Simulation summary

Within r²SCAN, ZnGaON (space group Pmc21) (remark: signs depend on the cell's orientation) is found to have a r13^ion of 1.16 pm/V, a r51^ion of 0.37 pm/V, a r33^ion of 0.51 pm/V, a r23^ion of 0.44 pm/V and a r42^ion of 0.11 pm/V. Within r2SCAN+SOC, Se₃SrZr (space group Pnma) (remark: The undoped crystal's own electrons and holes change the coefficient by 10 μV/K or more up to 10¹⁸ per cm³ at 600 K and up to 10¹⁹ at 900 K, and the second set's often at heavier doping and lower temperature too. Those values hang on the gap, and on giving electrons and holes the same relaxation time. r2SCAN usually makes a gap too narrow. HSE06 gives these bands a gap of 0.69 eV) is found to have an electrical conductivity per relaxation time σ/τ of the undoped material at room temperature of 0.00097 ×10¹⁸ per Ω m s, an electrical conductivity per relaxation time σ/τ of the undoped material at 600 K of 0.095 ×10¹⁸ per Ω m s and an electrical conductivity per relaxation time σ/τ of the undoped material at 900 K of 0.55 ×10¹⁸ per Ω m s. Within r2SCAN+rVV10, InRb₃S₃ (space group C2/m) is found to have a c_V(298 K) of 0.356 kJ/(kg K). Ba₄BiOSb (space group I4mm) was studied in r2SCAN+rVV10 and r2SCAN, where its Fröhlich α (electrons) equals 0.962, its polaronic binding energy of a conduction electron equals 20 meV, its electron-polaron mass m_pol equals 0.27 mₑ, its Fröhlich coupling constant α for holes equals 1.19, its polaron binding energy E_p (holes) equals 24 meV and its m_pol (holes) equals 0.43 mₑ.